DFT results

With PBEsol, we obtain for the (10-10) surface of Zr2CN (space group R-3m) (3.8 Å film) a work function φ of 2.59 eV.
With PET-MAD-S 1.6 (machine-learned potential), we obtain for SnSi$_2$CGe$_2$ (space group #156) a single-crystal elastic constant C44 of 47.06 GPa, a Poisson's ratio (Voigt–Reuss–Hill average) of 0.239, an empirically predicted hardness H$_V$ of 8.235 GPa, a longitudinal wave speed c$_L$ in a polycrystal of 5.802 km/s, a speed of sound (shear waves, polycrystal) of 3.396 km/s and a θ$_D$ from the mean sound velocity of 416.9 K.